Simulation summary

compound, space group, system, functional, remark, substitution energy [eV]
L21 TiCu₂Al, -, "Cr(Cu) defect, 1 out of 16", DFT-LDA, doubtful: it includes the strain energy of another functional's geometry, 0.69
ScCu₂Si, "Cmcm, No. 63", "Sb(Si) defect, 1 out of 8", r2SCAN meta-GGA, -, 0.41